DFT results

1. La$_{6}$IrCo [R$\bar{3}$, rhombohedral]: PET-OMat-S (machine-learned potential) (remark: without LO-TO splitting) highest phonon wavenumber at q = 0 (without LO–TO splitting) 140 1/cm
2. VPt7 [I4/mmm]: PET-OMat-S (machine-learned potential) (remark: without LO-TO splitting) highest phonon wavenumber at q = 0 (without LO–TO splitting) 199 1/cm